Simulation summary

| compound | space group | case | functional | remark | number of unpaired spins in charge state -1 | number of unpaired spins in charge state -2 | on-site magnetic moment of Pd in the -1 charge state, integrated over the PAW sphere [μ_B] |
|---|---|---|---|---|---|---|---|
| ordered Mg0.75Cd0.25Te | P-43m, no. 215 | palladium at the cadmium position (PdCd), an ordered alloy | r2SCAN+rVV10 | the spin is unsure | 1 | 0.0 | 0.52 |